At the DFT-PBEsol level, Co substituting for Cu in CaCu2O2 [I41/amd] (12.5% Co) shows a net spin moment of the cell of 2 μB and a largest spin moment on one atom of 1.611 μB.
According to PBEsol+SOC, a ruthenium-on-aluminum substitution (RuAl) in rhombohedral AlLaO<sub>3</sub> [R-3c] (25% Ru substitution) has a net spin moment of the cell of 0.967 μB, a largest spin moment on one atom of 0.683 μB and a largest orbital moment on one atom, in size of 0.123 μB.
At the r²SCAN+rVV10 level, vanadium replacing molybdenum in Rb2MoOBr5 [No. 107] (1/4 substitution) shows a net spin moment of the cell of 3 μB and a largest spin moment on one atom of 0.476 μB.
At the DFT-PBEsol level, a neutral B interstitial in TiRuO3 [R-3] (40-atom cell) shows a net spin moment of the cell of 1 μB and a largest spin moment on one atom of 0.375 μB.